[r2SCAN] 4H-silicon carbide, N-on-C substitution neighboring a N-on-C substitution, charge-state-specific ground-state geometry (remark: the pair may not be bound; not checked against measurements): lowest eigenvalue of the elastic dipole tensor in charge state +1, with the Fermi level at the VBM (positive for lattice expansion) = -12.2 eV, middle of the three eigenvalues of the elastic dipole P, charge state q = +1, Fermi level pinned at the VBM, P > 0 for expansion = -6.4 eV, P1 in the +1 charge state for EF = Ev (elastic dipole principal values ordered P1 ≥ P2 ≥ P3, positive for dilatation of the crystal) = 0.4 eV